Simulation summary

We ran r2SCAN with HSE06 band edges on Cr on the Cu site in Cu3PSe3S [Cm] (site 4b, x/a = 0.02, y/b = 0.26, z/c = 0.53) and found that its zero-phonon line (ZPL) for hole capture at q = 0 is 0.66 eV, its relaxation energy for hole capture in charge state 0 is 0.07 eV, its Eem (radiative h⁺ capture, initial charge 0) is 0.59 eV and its emission bandwidth at room temperature for hole capture by a center of charge 0 is 0.15 eV.
When a neutral Nb vacancy defect in Fe-langasite Ba3Fe3NbSi2O14 (niobium chemical potential at its upper limit) is calculated with r2SCAN+U, the defect formation enthalpy ΔHf is 14.45 eV.
When a (001)-oriented NbSbF10 surface [P-1] (outermost layer F, subsurface F and F, from the bulk band edges) is calculated with HSE06, the EA is 4.90 eV.
We ran r2SCAN+rVV10 with HSE06 band edges on a Mg-on-Cd antisite defect in MgCdSe2 [R3m] (in the growth limit that most favours this defect) and found that its ΔEf(q = +2) with the Fermi energy at the VBM is 0.97 eV and its ΔEf(q = 0) with the Fermi energy at the VBM is 0.01 eV.
When In at infinite dilution in TaN [P-62m] is calculated with r2SCAN (remark: it replaces Ta), the enthalpy of solution at saturation is 2.64 eV and the misfit volume ΔV is 3.3 Å³ per solute atom.
When the (100) surface of EuMgPb [Pnma] (ending in Eu over Mg) is calculated with r2SCAN, the magnetization integrated within the sphere around each topmost Eu atom is 6.96 μ_B.
When a (0001)-oriented BaCo2(AsO4)2 surface [R-3] (outermost layer half a plane of Ba, subsurface O, from the bulk band edges) is calculated with r2SCAN+U, the EA is 1.61 eV.
When a (010)-oriented La4Ti5Si4O22 surface [C2/m] (outermost layer half a plane of Ti2O12, subsurface La4Ti3Si4O10) is calculated with r2SCAN+U, the mean tensile surface stress (τ11 + τ22)/2 is 0.0 N/m.
We ran HSE06 on B on the Ga site adjacent to In on the Ga site in GaAs and found that its pair binding energy for B_Ga⁰ + In_Ga⁰ ⇌ (B_Ga-In_Ga)⁰ (positive = bound) is 0.05 eV.
When N on the S site in Ga2TeS2 [I4_1md] (in the growth limit that most favours this defect) is calculated with r2SCAN+rVV10 with HSE06 band edges (remark: further charges may be stable), the formation energy with the Fermi level at midgap is 1.50 eV.
When a neutral N vacancy defect in α-Si3N4 (Wyckoff 6c, x = 0.0, y = 0.69, z = 0.04, nitrogen-rich) is calculated with r2SCAN, the defect formation enthalpy ΔHf is 5.81 eV.
We ran r2SCAN with HSE06 band edges on Li on the Sr site in alpha-SrCN2 (remark: further charges may be stable) and found that its emission linewidth at room temperature for electron capture by the 0 charge state is 0.58 eV.
When F on the O site in NaPrO2 [I4_1/amd] (in the growth limit that most favours this defect) is calculated with r2SCAN with HSE06 band edges (remark: further charges may be stable), the ΔEf(q = +1) with the Fermi energy at the VBM is -2.81 eV and the ΔEf(q = -1) with the Fermi energy at the VBM is 6.83 eV.
When a (001)-oriented Pd5AgP surface [P4/mmm] (outermost layer PdAg, subsurface 2 Pd and, on the other side, outermost layer 2 Pd, subsurface P) is calculated with r2SCAN, the average surface energy of the two slab faces is 1.34 J/m2 and the mean direction-averaged surface stress (tensile positive) is 1.7 N/m.
When a (10-11)-oriented Ba4RhO6 surface [R-3c] (outermost layer O, subsurface 2 Ba, from the bulk band edges) is calculated with HSE06, the ionisation energy is 3.01 eV.
We ran r2SCAN on a (11-1)-oriented LuBiO3 surface [C2/c] (outermost layer O, subsurface BiO and, on the other side, outermost layer O, subsurface BiO2) and found that its average surface energy of the two slab faces is 1.04 J/m2, its position of filled surface states above the valence band edge is 0.64 eV and its mean direction-averaged surface stress (tensile positive) is -0.4 N/m.
When a (10-11)-oriented AlZr3N2 surface [P6_3/mmc] (outermost layer Zr, subsurface N, Al (out of AlN), Zr, Zr, Zr, N (out of AlN) and N) is calculated with r2SCAN, the electron work function is 3.19 eV.
We ran r2SCAN on a randomly substituted solid solution of MnCoGe0.25Si0.75 [Pnma] and found that its ΔH_mix is 1.6 meV/atom, its regular-solution interaction parameter is 0.026 eV per shared site, its net spin magnetic moment per atom is 1.33 μB per atom, its ρ is 6.92 g/cm3 and its relative volume of mixing ΔV_mix/V_Vegard is 0.0 %.
We ran r2SCAN+rVV10 with HSE06 band edges on a Sn-on-S antisite defect in herzenbergite (SnS) (in the growth limit that most favours this defect) (remark: further charges may be stable) and found that its ΔEf(q = +4) with the Fermi energy at the VBM is 0.69 eV, its ΔEf(q = +3) with the Fermi energy at the VBM is 1.18 eV, its ΔEf(q = +2) with the Fermi energy at the VBM is 1.17 eV, its ΔEf(q = +1) with the Fermi energy at the VBM is 1.28 eV, its ΔEf(q = 0) with the Fermi energy at the VBM is 1.52 eV and its ΔEf(q = -1) with the Fermi energy at the VBM is 2.18 eV.
When diffusion of Ti-site Si via Ti vacancies in rutile TiO2 (charge state -4) is calculated with r2SCAN, the migration energy (Em) for three-dimensional transport is 1.61 eV and the highest TS energy among impurity hops is 1.57 eV.
When Cd interstitial migration in CdSiP2 [I-42d] (ion charge: 2, path: the easiest) is calculated with HSE06 on a learned potential's paths, the migration barrier is 0.19 eV.
When PtS2 [R-3m] is calculated with r2SCAN+rVV10 with HSE06 band edges, the Fermi-level limit for hole doping measured upward from the top of the valence band is -0.16 eV and the n-type doping limit (E_CBM − EF) is -0.64 eV.
When a (100)-oriented CuTi2O5 surface [C2/c] (outermost layer O, subsurface Ti, from the bulk band edges) is calculated with r2SCAN, the EA is 5.10 eV.
We ran r2SCAN on a (001)-oriented Sc3IrGa2 surface [P4/mmm] (outermost layer Sc, subsurface Ir and, on the other side, outermost layer Ga, subsurface Sc and Ga) and found that its average surface energy of the two slab faces is 1.44 J/m2 and its mean direction-averaged surface stress (tensile positive) is 0.9 N/m.
We ran r2SCAN on a C-on-Si antisite defect adjacent to Ge on the Si site in 4H-SiC and found that its energy of the lowest-lying structure found with net charge 0 and pair distance 4.36 Å, referenced to the closest pair is 0.08 eV.
We ran r2SCAN with HSE06 band edges on an O vacancy defect in low clinoenstatite MgSiO3 (site multiplicity 4, Wyckoff letter e, coordinates 0.39 0.22 0.51) (remark: further charges may be stable) and found that its (2+/0) defect level above the top of the valence band is 3.15 eV, its (2+/0) defect level below the bottom of the conduction band is 3.57 eV, its (0/1-) defect level above the top of the valence band is 6.61 eV and its (0/1-) defect level below the bottom of the conduction band is 0.12 eV.
When Sr vacancy in Sr4Se3S [P4/mmm] (site 1b at 0 0 0.5, in the growth that favours it most) is calculated with r2SCAN+rVV10 with HSE06 band edges, the formation energy with the Fermi level at midgap is 1.18 eV.
We ran r2SCAN on a (101)-oriented AgCuGa2Se4 surface [I-4] (outermost layer Ag, subsurface Se and Cu, from the bulk band edges) and found that its ionisation energy is 5.10 eV.
We ran r2SCAN+rVV10 on a (100)-oriented Ba19In9N9 surface [C2/m] (outermost layer 2 Ba, subsurface N) and found that its electron work function is 2.28 eV.
We ran HSE06 on the (01-120) surface of Cd5Te4S [R3m] (ending in Cd5Te4S over Cd5Te4S, from the bulk band edges) and found that its EA is 4.49 eV.
When a randomly substituted solid solution of ZnSnSbP [I-42d] is calculated with r2SCAN+rVV10, the mean first-shell distance R for Zn–Sb pairs is 2.61 Å, the mean first-shell distance R for Zn–P pairs is 2.40 Å, the mean first-shell distance R for Sn–Sb pairs is 2.79 Å and the mean first-shell distance R for Sn–P pairs is 2.56 Å.
We ran r2SCAN with HSE06 band edges on Li on the Zn site in YZnAsO [P4/nmm] and found that its (0/1-) defect level above the top of the valence band is 0.01 eV and its (0/1-) defect level below the bottom of the conduction band is 1.79 eV.